Formula, Case, Functional, DOS within ~0.2 eV of EF [states/eV per atom]
tantalum(IV) selenide, "two-dimensional crystal, two layers, parallel, Se over Ta", vdW-DF3-opt2, 0.588